DFT results

a-Ga2O3, Ga atom (bonded to 5 O; 3.90 Å from the defect) at an O vacancy (charge 0; the missing O was bonded to 2 Ga; nearest metals Ga at 1.3 Å, Ga at 1.6 Å, Ga at 3.0 Å, Ga at 3.5 Å and Ga at 3.7 Å)
functional: r2SCAN
remark: not checked against measurements; a learned potential made the glass; includes a lasting rearrangement of the glass; with the core hole its sign may differ
Ga 1s BE shift (initial state only) vs. mean Ga BE of the defect-free film: -0.45 eV
defect-induced initial-state shift in the Ga 1s binding energy of the same atom: -0.14 eV

a-InGaZnO4, Ga atom (neighbours O at 1.86, 1.92, 1.94 and 1.96 Å; H at 1.65 Å; nearest metal Zn at 2.81 Å; 1.65 Å from the defect) at interstitial H (charge -1; as H on metal; nearest metals Ga at 1.7 Å, Zn at 1.7 Å, Zn at 2.8 Å, Ga at 3.1 Å and Zn at 3.2 Å)
functional: r2SCAN
remark: not checked against measurements; a learned potential made the glass; usually not the lowest form at this charge; without the cell's charged background, about 0.2 eV higher per unit of positive charge; with the core hole its sign may differ
Ga 1s BE shift (initial state only) vs. mean Ga BE of the defect-free film: -0.28 eV
defect-induced initial-state shift in the Ga 1s binding energy of the same atom: -0.23 eV

amorphous phase of In-Ga-Zn-O with 1:3:2 cation stoichiometry, Ga atom (bonded to 4 O; 3.10 Å from the defect) at an O vacancy holding one H (charge +1; as H on metal; the missing O was bonded to 1 In, 1 Ga and 1 Zn; nearest metals Zn at 1.7 Å, Ga at 2.0 Å, In at 2.6 Å, Ga at 3.1 Å and Ga at 3.2 Å)
functional: r2SCAN
remark: not checked against measurements; a learned potential made the glass; without the cell's charged background, about 0.2 eV higher per unit of positive charge; with the core hole its sign may differ
Ga 1s BE shift (initial state only) vs. mean Ga BE of the defect-free film: 0.28 eV
defect-induced initial-state shift in the Ga 1s binding energy of the same atom: 0.12 eV